Simulation summary

r²SCAN gives Mn2SiO4 [Pnma] an elastic constant C44 of 50.2 GPa and an elastic constant C66 of 40.3 GPa.

LAK gives LiF [Fm-3m] an elastic constant C44 of 68.7 GPa and an elastic constant C66 of 68.7 GPa. As measured, it has a C44 of 62.8 GPa (NaCl type, single crystal).